{"compound": "polar orthorhombic hafnium oxide", "space_group": "Pca21", "system": "fluorine–titanium complex (FO–TiHf), charge +2, spin 1/2, on the O site with 3 Hf at a mean 2.10 Å, about C1 symmetry, nucleus: O with 3 Hf at 2.01 to 2.20 Å, 4.98 Å from the atom with the most spin", "method": "DD-PBE0 on HSE06 geometries", "remark": "the electron may be partly the host's own", "isotropic ¹⁷O hyperfine coupling a [MHz]": -2.81, "axial ¹⁷O hyperfine coupling b (A∥ = a + 2b) [MHz]": -2.90, "quadrupole coupling eQVzz/h of ¹⁷O [MHz]": 1.75, "net spin on the atom (in its Voronoi cell) [electrons]": 0.016}
{"compound": "alpha-Al2O3", "space_group": "R-3c", "system": "C on Al's site next to Zr on Al's site, charge -1, spin 1/2, about C1 symmetry, nucleus: O with 1 C at 1.28 Å and 3 Al at 1.90 to 2.23 Å, 1.28 Å from the atom with the most spin", "method": "DD-PBE0 on HSE06 geometries", "remark": "this charge is never the stable one", "isotropic ¹⁷O hyperfine coupling a [MHz]": -10.6, "axial ¹⁷O hyperfine coupling b (A∥ = a + 2b) [MHz]": -15.9, "net spin on the atom (in its Voronoi cell) [electrons]": 0.081}